Calculated properties

crystal, symmetry, system, method, remark, result
Ag₄OS, P-43m, -, PBEsol+D3(BJ), without LO-TO splitting, highest phonon wavenumber at q = 0 (without LO–TO splitting) 558 cm^-1
Hf₂VN₃, P2/m, -, PET-OMat-S (machine-learned potential), -, ΔE_f -1.5 eV atom⁻¹
SnWO5, Pmc21, +2% biaxial strain in the (100) plane, HSE06, -, calculated minimum direct energy gap 4.250 eV
Cd₃Co₃B₄O₁₂, R3, -, PBE+U, -, atomic volume 12 Å3/atom
Ir₂Cu, I4/mcm, -1% biaxial strain in the (001) plane, PBEsol, -, atomic volume 13 Å3/atom
MgZn₃O₄, Cm, -4.5% biaxial strain in the (100) plane, r²SCAN, -, hole effective mass m_h* harmonically averaged over directions 0.845 m_e
Ta2MoCd, Fm-3m, -, PBE, -, total density of states (TDOS) at E_F 0.260 states/eV per atom; average electron speed at the Fermi level 2.384 10⁵ m/s
MgB₂ZrO₆, R-3, -2.25% biaxial strain in the (0001) plane, PET-OMat-S (machine-learned potential), -, atomic volume 10 Å3/atom
lithium zinc thiophosphate, I-4, at 2 GPa, HSE06@PBE, -, calculated minimum direct energy gap 4.130 eV
GaPSe₄, I-4, -2.4% biaxial strain in the (001) plane, GLLB-SC, -, effective mass of electrons 0.76 m_e
FeCo4O5, P-1, -, r²SCAN, -, net spin moment 0.0 μB per atom
Al2AsBi, P3m1, on the lattice of Al2AsSb, PBE, "doubtful: the k-mesh, or the interpolation on it, may be too coarse", isotropic shear modulus μ (Hill approximation) 23.63 GPa; Hill-averaged Young's modulus 62.69 GPa; c11 91.83 GPa; c12 53.89 GPa; ν_H 0.326; v_L (polycrystal) 4.185 km s⁻¹
WMoSe₄, -, "2D slab, +2% biaxial strain in its plane", HSE03, -, calculated VBM–CBM gap 1.6 eV
CuSiP₂, I-42d, +2.4% biaxial strain in the (001) plane, LDA, -, DOS within ~0.2 eV of E_F 0.570 states/eV per atom
In₄Al₂N₃As₃, Pmm2, "-3% biaxial strain in the (001) plane, other dimensions held", MACE-MPA-0 (machine-learned potential), doubtful: it relaxed to a cell whose proportions differ from the given one's by over 8%, strain-induced change in total energy 20.33 meV atom⁻¹; mean in-plane normal stress in the tension-positive convention -5.990 GPa
HfPtSe₄, P2/m, -, PBE+D3(BJ), -, minimum optical phonon frequency ω_min at the Γ point (imaginary modes negative) -85.16 cm^-1